Computed values

Crystal & Symmetry & System & Functional & Remark & Result \\
\hline
AlBiO$_4$ (aluminum bismuth oxide) & Cmmm, no. 65 & - & DFT (PBEsol) & - & volume 11.3 A^3/atom \\
Na3AlF6 & P21/c & Pb substituting for Al, 1 in 4 & hybrid DFT (HSE06) & doubtful: two programs disagree under PBEsol & ΔE$_{sub}$ 8.17 eV \\